Computed values

formula; space group; case; observed; functional; remark; result
NiRbO6I; #149; -; -; HSE06 hybrid DFT; doubtful; mh* (harmonic average over directions) 8.479 m0
ordered Zr0.5Ti0.5O2; #13; -3% (010) biaxial strain; -; r2SCAN meta-GGA; -; "mh* (harmonic average over directions) 1.929 m0; average in-plane stress (tensile positive) -14.79 GPa"
hemusite (MoSnCu6S8); -; -; -; DFT (PBEsol); -; mh* (harmonic average over directions) 0.370 m0
Hf2CN4; #164; +1% (0001) biaxial strain; -; DFT-LDA; -; "mh* (harmonic average over directions) 1.315 m0; strain-induced change in total energy 2.065 meV atom⁻¹; average in-plane stress (tensile positive) 3.282 GPa"
Mg2BaP2; #139; -; -; r2SCAN meta-GGA; -; mh* (harmonic average over directions) 0.548 m0
B5N3PAs; #44; -; -; r2SCAN meta-GGA; doubtful; mh* (harmonic average over directions) 0.283 m0
fluorite CaF2; -; +1.5% (110) biaxial strain; -; DFT-LDA; -; "mh* (harmonic average over directions) 1.833 m0; strain-induced change in total energy 2.918 meV atom⁻¹; average in-plane stress (tensile positive) 2.379 GPa"
Li2Ba2SbBi; #187; shear strain of +3% between the [0001] and [11-20] directions; -; DFT-LDA; -; mh* (harmonic average over directions) 0.171 m0
stannite ZnCu2SiTe4; -; -; -; DFT (PBEsol); doubtful: the gap is so narrow that the bands may be inverted; mh* (harmonic average over directions) 0.118 m0
MoK2OCl5; #107; -; -; DFT (PBEsol); -; "mh* (harmonic average over directions) 1.974 m0; maximum local spin moment 0.810 Bohr magnetons"
orthorhombic SrSnO3; Pnma; +5.4% shear strain between [001] and [010]; -; r²SCAN+D3(BJ)-ATM; -; "mh* (harmonic average over directions) 1.788 m0; strain-induced change in total energy 10.77 meV atom⁻¹; shear stress component 4.835 GPa"
Al3Ga2BAs6; #8; -; -; DFT (PBEsol); -; mh* (harmonic average over directions) 0.163 m0
Pb2Mg2SSe3; P4mm; +3% biaxial strain in the (110) plane; -; SG4; -; "mh* (harmonic average over directions) 0.255 m0; strain-induced change in total energy 16.11 meV atom⁻¹; average in-plane stress (tensile positive) 3.186 GPa"
ordered LiAl0.5Ga0.5Se2; #82; -; -; DFT-LDA; -; mh* (harmonic average over directions) 0.487 m0
BeHgCd2Te4; #8; -; -; DFT (PBEsol); -; mh* (harmonic average over directions) 0.147 m0
ordered Cs0.25Rb0.25Li0.5Br; #44; shear strain of +3.6% between the [100] and [010] directions; -; optPBE-vdW; doubtful; mh* (harmonic average over directions) 1.302 m0
C10H18Br2N4S2Sn; P-1; +1.2% uniaxial strain along [010]; -; vdW-DF2; doubtful: the cells may differ in a second way, such as a distortion that only some of them made, so their differences needn't come from the stated change; mh* (harmonic average over directions) 4.302 m0
Pb4SnSe2Te3; Imm2; +3% biaxial strain in the (010) plane; -; DFT (PBEsol); -; "mh* (harmonic average over directions) 0.126 m0; strain-induced change in total energy 19.04 meV atom⁻¹; average in-plane stress (tensile positive) 2.725 GPa"
Ge; #96; +0.5% (001) biaxial strain; unstrained Ge (phase not stated): hole mass 0.37 m_e (4 K); r2SCAN meta-GGA; -; mh* (harmonic average over directions) 0.307 m0
BeCd2Se2Te; P3m1; -; -; DFT (PBEsol); -; "mh* (harmonic average over directions) 0.225 m0; Hill shear modulus 19.99 GPa; Young's modulus (Voigt–Reuss–Hill average) 53.34 GPa; elastic constant C11 80.57 GPa; elastic constant C12 36.79 GPa"
pyrite-type GeN2; -; +1% (001) biaxial strain, out-of-plane dimension fixed; -; r2SCAN meta-GGA; -; "mh* (harmonic average over directions) 0.523 m0; strain-induced change in total energy 3.117 meV atom⁻¹; average in-plane stress (tensile positive) 6.403 GPa"
C2HgN2Se2; #14; -3% strain along [010], no Poisson relaxation; -; rVV10; -; "mh* (harmonic average over directions) 1.177 m0; strain-induced change in total energy 1.355 meV atom⁻¹; stress along the uniaxial loading direction (positive for tension) -0.703 GPa"
Sc2Ba2O5; #123; at p = 3 GPa; -; DFT (PBEsol); doubtful; mh* (harmonic average over directions) 1.093 m0
β-acetonitrile (C2H3N); -; at p = 3 GPa; -; MN15-L; -; mh* (harmonic average over directions) 1.450 m0